Task: estimate the DFT (PBEsol) result for Mn_Nb at the 71° mixed 1/2⟨111⟩ dislocation in Nb (Im$\bar{3}$m, #229) (slip vector 1/2⟨111⟩ on (110), line sense along ⟨111⟩, one defect per 8.5 Å of dislocation length) (remark: the same calculation in r2SCAN missed its lab check in other metals).
Answer: defect–dislocation interaction energy, with attraction counted as positive 0.68 eV

Task: estimate the PBEsol on HSE06 geometries result for Sc on Al's site next to Ti on Al's site in wurtzite AlN (P63mc) (charge -1, spin 1, about Cs symmetry).
Answer: combined contribution of all aluminum atoms to the net spin magnetisation 0.21 electrons, combined contribution of all nitrogen atoms to the net spin magnetisation 0.29 electrons, combined contribution of all scandium atoms to the net spin magnetisation 0.25 electrons and combined contribution of all titanium atoms to the net spin magnetisation 1.24 electrons

Q: What does r2SCAN with half a core hole give for an O atom (neighbours Zn at 2.03 Å (which has 4 O), In at 2.14 Å (5 O), In at 2.25 Å (6 O), In at 2.29 Å (6 O); 2.67 Å from the defect) at an O vacancy (charge 0; the missing O was bonded to 3 In and 1 Zn; nearest metals In at 1.7 Å, In at 2.2 Å, Zn at 2.3 Å, In at 2.7 Å and Zn at 3.4 Å) in amorphous indium-zinc oxide (2:1 In:Zn) (broadening of 1 eV, energy axis shifted so the ZnO peak matches experiment) (remark: such values missed their lab check; a learned potential made the glass; it may ionize in a larger cell)?
A: The O K-edge absorption onset at a cross section of 0.25 Mb is 531.45 eV, the spectral centroid E$_{c}$ of the oxygen K-edge absorption in the range 528 to 548 eV is 538.10 eV, the oxygen K-edge absorption peak energy (1st of 3 peaks) is 533.2 eV, the O K-edge photoabsorption peak location (no. 2 of 3) is 535.2 eV and the O K-edge absorption peak energy (3rd of 3 peaks) is 537.4 eV.

Task: estimate the ωB97M-V/SMD//B3LYP-D4 with no outer waters result for the aqueous [Sn(C$_{2}$H$_{3}$N$_{3}$)$_{2}$(H$_{2}$O)$_{3}$]²⁺ ion (roughly square pyramidal, singlet, ligand bound by 2 ring N, protonated at ring N ×2; ligand, in any protonation state: 1,2,4-triazole).
Answer: HOMO eigenvalue -9.912 eV, lowest unoccupied MO energy (orbital may be spatially diffuse) 0.625 eV, Gibbs energy of solvation in a continuum solvent -729.1 kJ/mol and molecular dipole moment referenced to the center of mass 7.52 D